{"compound": "marcasite-type RuN2", "system": "at a pressure of 3 GPa", "method": "PET-OMAD-S (machine-learned potential)", "remark": "without LO-TO splitting", "ω_max(Γ) [cm⁻¹]": 999}